HSE06 predicts that NaLi3(NH2)4 in #82 has a total magnetic moment per atom of 0.0 μB/atom.